Calculated properties

| Formula | Space group | Case | Method | Surface energy [J/m²] |
|---|---|---|---|---|
| AuScS2 | R-3m | (01-15) surface | r2SCAN | 0.6 |